DFT results

Ba2PdCu3Sb4 (space group P-4m2), neutral Cu vacancy (4-fold site), 30-atom cell | r²SCAN | density of states within about 0.4 eV of the Fermi level 0.409 states/eV per atom